Simulation summary

Calculations on p-type transport in RuSiTi (Pnma) with HSE06+SOC yield a Seebeck coefficient at 900 K and a carrier concentration of 1e+18 cm⁻³ of -8 μV/K, a Seebeck coefficient at 900 K and a carrier concentration of 1e+19 cm⁻³ of -6 μV/K, a Seebeck coefficient at 900 K and a carrier concentration of 1e+20 cm⁻³ of 6 μV/K and a Seebeck coefficient at 900 K and a carrier concentration of 1e+21 cm⁻³ of 62 μV/K.
Calculations on electrons in Ca(N3)2 (Fddd) with r2SCAN+SOC yield a Seebeck coefficient at 900 K and a carrier concentration of 1e+18 cm⁻³ of -667 μV/K, a Seebeck coefficient at 900 K and a carrier concentration of 1e+19 cm⁻³ of -469 μV/K, a Seebeck coefficient at 900 K and a carrier concentration of 1e+20 cm⁻³ of -278 μV/K and a Seebeck coefficient at 900 K and a carrier concentration of 1e+21 cm⁻³ of -126 μV/K.
Calculations on chalcopyrite MgP₂Si (I4̄2d) (evaluated at temperature T = 600 K) with DFT (r2SCAN) yield a phononic part of the thermal conductivity of 12 W/m-K, a lattice thermal conductivity κl in the absence of isotopic disorder of 12 W/m-K, a phonon thermal conductivity κph in grains of size 100 nm of 6.7 W/m-K, a lattice thermal diffusivity of 6.2 mm²/s, an isochoric heat capacity per unit volume of 1.89 MJ/(m³ K) and an anharmonic linewidth/frequency (heat-capacity-weighted, %) of 1.4.
With HSE06+SOC, we obtain for p-type transport in FTl (Pbcm) a Seebeck coefficient at 300 K and a carrier concentration of 1e+18 cm⁻³ of 699 μV/K, a Seebeck coefficient at 300 K and a carrier concentration of 1e+19 cm⁻³ of 501 μV/K, a Seebeck coefficient at 300 K and a carrier concentration of 1e+20 cm⁻³ of 309 μV/K and a Seebeck coefficient at 300 K and a carrier concentration of 1e+21 cm⁻³ of 154 μV/K.
Calculations on Br₂Sr (Pnma) (evaluated at temperature T = 300 K) with r2SCAN+rVV10 yield a wavenumber below which modes carry 50% of the heat in a polycrystal with 100 nm grains of 37 cm^-1 and a wavenumber below which modes carry 90% of the heat in a polycrystal with 100 nm grains of 106 cm^-1.
With r2SCAN+rVV10, we obtain for Ca₅SeTe₄ (Immm) an energy above the ground-state hull of 17 meV per atom, a cohesive energy of 4.37 eV atom⁻¹, a mass per unit volume of 4.27 g/cc and a formation energy per atom including spin-orbit coupling of -1.984 eV atom⁻¹.
Calculations on p-type transport in Se₃Zr (Cmcm) with r2SCAN+SOC (remark: The undoped crystal's own electrons and holes change the coefficient by 10 μV/K or more up to 10¹⁹ per cm³ at 600 K and up to 10²⁰ at 900 K, and the second set's often at heavier doping and lower temperature too. Those values, of which some even have their sign reversed, hang on the gap, and on giving electrons and holes the same relaxation time. r2SCAN usually makes a gap too narrow. HSE06 gives these bands a gap of 0.91 eV) yield a Seebeck coefficient at 900 K and a carrier concentration of 1e+18 cm⁻³ of -202 μV/K, a Seebeck coefficient at 900 K and a carrier concentration of 1e+19 cm⁻³ of -13 μV/K, a Seebeck coefficient at 900 K and a carrier concentration of 1e+20 cm⁻³ of 271 μV/K and a Seebeck coefficient at 900 K and a carrier concentration of 1e+21 cm⁻³ of 123 μV/K.
Calculations on CaGeIrO₆ (P3̄1c) (evaluated at temperature T = 300 K) with DFT (r2SCAN) yield a median mean free path of heat carriers of 38 nm, a median phonon group velocity (heat-carrying modes) of 2.8 km/s and a thermal-conductivity-weighted median phonon lifetime of 14 ps.
Calculations on Nb5Ni4P4 (I4/m) with DFT (r2SCAN) yield a room-temperature resistivity of 53.0 micro-ohm cm.
With DFT (r2SCAN), we obtain for Gd₂Mo₃O₁₂ (Pba2) (evaluated at temperature T = 300 K) a frequency below which phonons contribute 50% of κL of 27 cm^-1 and a frequency below which phonons contribute 90% of κL of 178 cm^-1.
Calculations on n-type carriers in PZn (Pbca) with r2SCAN+SOC (remark: The undoped crystal's own electrons and holes change the coefficient by 10 μV/K or more up to 10¹⁸ per cm³ at 900 K, and the second set's often at heavier doping and lower temperature too. Those values hang on the gap, and on giving electrons and holes the same relaxation time. r2SCAN usually makes a gap too narrow. HSE06 gives these bands a gap of 1.41 eV) yield a Seebeck coefficient at 300 K and a carrier concentration of 1e+18 cm⁻³ of -532 μV/K, a Seebeck coefficient at 300 K and a carrier concentration of 1e+19 cm⁻³ of -336 μV/K, a Seebeck coefficient at 300 K and a carrier concentration of 1e+20 cm⁻³ of -153 μV/K and a Seebeck coefficient at 300 K and a carrier concentration of 1e+21 cm⁻³ of -49 μV/K.
Calculations on p-type transport in AlCu₂GaS₄ (I4̄) with HSE06+SOC yield a Seebeck coefficient at 300 K and a carrier concentration of 1e+18 cm⁻³ of 534 μV/K, a Seebeck coefficient at 300 K and a carrier concentration of 1e+19 cm⁻³ of 342 μV/K, a Seebeck coefficient at 300 K and a carrier concentration of 1e+20 cm⁻³ of 183 μV/K and a Seebeck coefficient at 300 K and a carrier concentration of 1e+21 cm⁻³ of 84 μV/K.